Computed values

Crystal, System, Theory, Remark, Result
the reaction AlCl3* → AlCl2* + Cl* on Al/Sc-terminated Al3Sc(111) precovered with 3.0 (Cp) per nm², 2.03 nm² cell, harmonic transition-state theory on rev-vdW-DF2, "this method missed its lab check on clean surfaces' barriers; the surface itself rearranges; the saddle has no imaginary mode on a rigid slab; may include a further rebuilding of the surface; may be too fast, as any rise to the separated fragments isn't counted", "200 °C forward rate constant, log10(k/s⁻¹) 9.0; 300 °C forward rate constant, log10(k/s⁻¹) 9.6; 400 °C forward rate constant, log10(k/s⁻¹) 10.0"
complex of one oxygen vacancy and 2 hydrogen atoms near the interface of SiO2 on the polar surfaces of GaN, "N-face (000-1) GaN/a-SiO2 interface 2, 1.4 Å into the SiO2", TASK, one site in one model; includes a wider rearrangement of the stack; the same calculation in HSE06 missed its lab check, +2/0 trap level above the GaN valence band edge 1.87 eV